Simulation summary

| compound | space group | functional | remark | result | experimental value |
|---|---|---|---|---|---|
| rock-salt BaO | - | r2SCAN | - | elastic constant (C11) 132 GPa; elastic constant (C12) 48.0 GPa; elastic constant (C44) 34.5 GPa | C11 126.14 GPa (rock salt, 298 K), C12 50 GPa, C44 34 GPa (NaCl structure) |
| Rb2CaThSe4 | #10 | r²SCAN+rVV10 | - | elastic constant (C44) 24.1 GPa; elastic constant (C55) 23.1 GPa; elastic constant (C66) 23.4 GPa; elastic constant (C15) -9.3 GPa; elastic constant (C25) 9.2 GPa; elastic constant (C35) -0.7 GPa | - |
| SbAsTe3 | #62 | r²SCAN+rVV10 | - | elastic constant (C11) 39.5 GPa; elastic constant (C12) 22.3 GPa; elastic constant (C13) 25.8 GPa; elastic constant (C22) 70.9 GPa; elastic constant (C23) 14.2 GPa; elastic constant (C33) 25.9 GPa | - |
| C12H8O2 | #14 | r²SCAN+rVV10 | - | elastic constant (C11) 20.3 GPa; elastic constant (C12) 6.7 GPa; elastic constant (C13) 11.1 GPa; elastic constant (C22) 28.8 GPa; elastic constant (C23) 14.0 GPa; elastic constant (C33) 33.8 GPa | - |
| NiMn3Cr2(PO4)6 | #1 | r²SCAN+U | - | elastic constant (C24) 6.2 GPa; elastic constant (C25) -15.0 GPa; elastic constant (C26) -12.0 GPa; elastic constant (C34) -12.5 GPa; elastic constant (C35) -14.6 GPa; elastic constant (C36) -1.7 GPa | - |
| Nb4Ir3Pt | P2/m | r2SCAN | - | elastic constant (C11) 460 GPa; elastic constant (C12) 173 GPa; elastic constant (C13) 183 GPa; elastic constant (C22) 445 GPa; elastic constant (C23) 161 GPa; elastic constant (C33) 461 GPa | - |
| Zr3Ti2Si3 | #193 | r2SCAN | - | elastic constant (C11) 295 GPa; elastic constant (C12) 108 GPa; elastic constant (C13) 41.5 GPa; elastic constant (C33) 285 GPa; elastic constant (C44) 85.6 GPa | - |
| NiMn2O8 | #147 | r²SCAN+U+rVV10 | - | elastic constant (C15) 0.9 GPa | - |
| Mg2CdZnSe4 | #121 | r²SCAN+rVV10 | - | elastic constant (C11) 70.5 GPa; elastic constant (C12) 48.6 GPa; elastic constant (C13) 47.9 GPa; elastic constant (C33) 67.8 GPa; elastic constant (C44) 26.9 GPa; elastic constant (C66) 27.5 GPa | - |
| Al2Se2S | #44 | r²SCAN+rVV10 | - | elastic constant (C11) 101 GPa; elastic constant (C12) 4.9 GPa; elastic constant (C13) 21.6 GPa; elastic constant (C22) 90.0 GPa; elastic constant (C23) 23.1 GPa; elastic constant (C33) 47.3 GPa | - |
| C10H8Br2CuN2 | #15 | r²SCAN+rVV10 | - | elastic constant (C44) 2.7 GPa; elastic constant (C55) 13.7 GPa; elastic constant (C66) 1.4 GPa; elastic constant (C15) 3.7 GPa; elastic constant (C25) 0.7 GPa; elastic constant (C35) 7.2 GPa | - |
| Sr2Pd6Ge | C2/m | r2SCAN | - | elastic constant (C46) -5.4 GPa | - |
| La4IrPtSe2 | #10 | r²SCAN+rVV10 | - | elastic constant (C11) 116 GPa; elastic constant (C12) 44.9 GPa; elastic constant (C13) 55.3 GPa; elastic constant (C22) 114 GPa; elastic constant (C23) 55.6 GPa; elastic constant (C33) 123 GPa | - |
| Sr2Pt2Al3 | #12 | r2SCAN | - | elastic constant (C46) 4.9 GPa | - |
| Sr3La3ScTe8 | #166 | r²SCAN+rVV10 | - | elastic constant (C11) 72.1 GPa; elastic constant (C12) 22.4 GPa; elastic constant (C13) 31.4 GPa; elastic constant (C33) 58.6 GPa; elastic constant (C44) 33.5 GPa; elastic constant (C14) -14.8 GPa | - |
| CaMg5Se6 | #12 | r2SCAN | - | elastic constant (C46) -0.8 GPa | - |
| HfNbCu | #129 | r2SCAN | - | elastic constant (C11) 211 GPa; elastic constant (C12) 105 GPa; elastic constant (C13) 112 GPa; elastic constant (C33) 234 GPa; elastic constant (C44) 55.3 GPa; elastic constant (C66) 68.8 GPa | - |
| Ba8Ca3 | #12 | r2SCAN | - | elastic constant (C46) -1.4 GPa | - |
| C6H8CdClO3P | #15 | r²SCAN+rVV10 | - | elastic constant (C11) 42.3 GPa; elastic constant (C12) 16.0 GPa; elastic constant (C13) 17.0 GPa; elastic constant (C22) 48.1 GPa; elastic constant (C23) 18.3 GPa; elastic constant (C33) 34.0 GPa | - |
| YPtGa2 | Cmcm | r2SCAN | - | elastic constant (C11) 210 GPa; elastic constant (C12) 82.0 GPa; elastic constant (C13) 114 GPa; elastic constant (C22) 203 GPa; elastic constant (C23) 53.8 GPa; elastic constant (C33) 160 GPa | - |
| C8H6CrO4 | P-1 | r²SCAN+rVV10 | - | elastic constant (C44) 5.5 GPa; elastic constant (C55) 7.3 GPa; elastic constant (C66) 2.6 GPa; elastic constant (C14) -0.3 GPa; elastic constant (C15) 0.3 GPa; elastic constant (C16) -1.5 GPa | - |
| Sc2HfRh3Ge3 | #38 | r2SCAN | - | elastic constant (C44) 81.1 GPa; elastic constant (C55) 82.4 GPa; elastic constant (C66) 88.9 GPa | - |
| HoIr2Si2 | P4/nmm | r2SCAN | - | elastic constant (C11) 282 GPa; elastic constant (C12) 159 GPa; elastic constant (C13) 150 GPa; elastic constant (C33) 298 GPa; elastic constant (C44) 71.1 GPa; elastic constant (C66) 75.2 GPa | - |
| orthorhombic PdSe2 | Pbca | r²SCAN+rVV10 | - | elastic constant (C11) 149 GPa; elastic constant (C12) 30.3 GPa; elastic constant (C13) 33.3 GPa; elastic constant (C22) 189 GPa; elastic constant (C23) 24.5 GPa; elastic constant (C33) 31.1 GPa | - |
| RhGe2Te2Se2 | #12 | r²SCAN+rVV10 | - | elastic constant (C46) -6.7 GPa | - |
| AgCd2GaSe4 | #8 | r²SCAN+rVV10 | - | elastic constant (C46) -1.1 GPa | - |
| LaYCr2C3 | #8 | r2SCAN | - | elastic constant (C46) 16.9 GPa | - |
| C20H22N2NiO10S2 | #2 | r²SCAN+rVV10 | - | elastic constant (C11) 21.5 GPa; elastic constant (C12) 14.5 GPa; elastic constant (C13) 18.9 GPa; elastic constant (C22) 26.6 GPa; elastic constant (C23) 23.1 GPa; elastic constant (C33) 54.4 GPa | - |
| Ag2AuAsTe4 | #10 | r²SCAN+rVV10 | - | elastic constant (C44) 28.3 GPa; elastic constant (C55) 28.9 GPa; elastic constant (C66) 26.2 GPa; elastic constant (C15) -2.0 GPa; elastic constant (C25) 16.8 GPa; elastic constant (C35) 5.8 GPa | - |
| Li3TiF6 | C2/c | r²SCAN+U | - | elastic constant (C11) 84.1 GPa; elastic constant (C12) 33.1 GPa; elastic constant (C13) 31.6 GPa; elastic constant (C22) 109 GPa; elastic constant (C23) 38.2 GPa; elastic constant (C33) 84.8 GPa | - |
| BaTiTe3 | P63/mmc | r²SCAN+rVV10 | elastically unstable | elastic constant (C11) 54.7 GPa; elastic constant (C12) 34.3 GPa; elastic constant (C13) 21.4 GPa; elastic constant (C33) 73.0 GPa; elastic constant (C44) -10.3 GPa | - |
| C10H8ClMnN3O2 | #2 | r²SCAN+rVV10 | - | elastic constant (C44) 2.4 GPa; elastic constant (C55) 5.1 GPa; elastic constant (C66) 6.3 GPa; elastic constant (C14) -0.3 GPa; elastic constant (C15) 2.2 GPa; elastic constant (C16) -2.5 GPa | - |